SrZrO3 (001) (Pnma)/PbZrO3 (100) (Pbam) interface, lattice match 3 by r2SCAN+rVV10 with HSE06 band edges -> E_v(film) - E_v(substrate) -1.44 eV, E_c(film) - E_c(substrate) 0.331 eV
TiN (001) deposited on SrO (001) (rock salt type) by r2SCAN+rVV10 (remark: this method failed a lab check: a work of adhesion's change between two substrates) -> ideal work of separation 0.760 J/m2, work of adhesion (lesser of the work of separation and twice the metal surface energy) 0.756 J/m2, equilibrium contact angle 125 deg
LaMg3 (100) (Fm-3m)/Co2Si (001) (Pnma) interface by r2SCAN+rVV10 -> ideal work of separation 3.11 J/m2, shortest nearest-neighbor distance across the interface 2.51 Å, work function of the film minus that of the substrate -1.66 eV
Pm-3m TiTc(111) on P-6m2 WC(10-11) by r2SCAN+rVV10 -> ideal work of separation 5.49 J/m2, shortest nearest-neighbor distance across the interface 2.06 Å, work function of the film minus that of the substrate 0.0598 eV
ZnTe (110) (F-43m)/InGaAs2 (100) (P-4m2) [zincblende (110)] interface by r2SCAN+rVV10 with HSE06 band edges -> E_v(film) - E_v(substrate) -0.265 eV, E_c(film) - E_c(substrate) 1.21 eV
Fm-3m NiO(100) on Pnma LaYO3(100) by r2SCAN+rVV10 -> ideal work of separation 1.17 J/m2, shortest nearest-neighbor distance across the interface 2.02 Å, interface dipole 0.385 eV
Fm-3m CaF2(110) on P-43m Cu3TaSe4(110) by r2SCAN+rVV10 -> ideal work of separation 0.612 J/m2, shortest nearest-neighbor distance across the interface 1.90 Å, interface dipole -0.712 eV
RbCl (100) (Fm-3m)/SnO2 (110) (P4_2/mnm) interface by r2SCAN+rVV10 -> ideal work of separation 0.446 J/m2, shortest nearest-neighbor distance across the interface 2.95 Å, interface dipole -0.909 eV
ZrSi2 (021) (Cmcm)/KMgF3 (110) (Pm-3m) interface, lattice match 2 by r2SCAN+rVV10 -> shortest nearest-neighbor distance across the interface 2.30 Å, interface dipole 1.38 eV
Mg (0001) (P6_3/mmc)/MoN (10-11) (P6_3mc) interface, lattice match 2 by r2SCAN+rVV10 -> ideal work of separation 2.38 J/m2, shortest nearest-neighbor distance across the interface 2.08 Å, work function of the film minus that of the substrate -0.00611 eV
Rh on InAlAs2 (001) by r²SCAN -> interface energy per unit area -0.392 J/m2
ZnO (10-10) (P6_3mc)/ZnSiO3 (110) (C2/c) interface by r2SCAN+rVV10 -> ideal work of separation 1.12 J/m2, shortest nearest-neighbor distance across the interface 1.95 Å, interface dipole -0.936 eV